Task: estimate the LAK on r2SCAN geometries result for an In atom (bonded to 5 O; 2.53 Å from the defect) at an O vacancy (charge 0; the missing O was bonded to 1 In, 1 Ga and 1 Zn; nearest metals Zn at 1.6 Å, Ga at 1.8 Å, In at 2.5 Å, Zn at 2.6 Å and In at 3.1 Å) in low-density non-crystalline InGaZnO$_4$ (mass density 5.24 g/cm³) (remark: such values missed their lab check, which had only other elements; a learned potential made the glass).
Answer: quadrupole coupling C_Q of ¹¹⁵In -351 MHz